Calculated properties

LAK on r2SCAN geometries run on amorphous oxide of In and Ga in the atomic ratio 1:5, Ga atom (bonded to 4 O; 3.38 Å from the defect) at an O vacancy (charge +2; the missing O was bonded to 1 In and 2 Ga; nearest metals Ga at 2.4 Å, Ga at 2.6 Å, In at 2.6 Å, In at 3.0 Å and Ga at 3.1 Å) (remark: such values missed their lab check; a learned potential made the glass; includes a lasting rearrangement of the glass) finished: quadrupole coupling C_Q of ⁷¹Ga = -13.9 MHz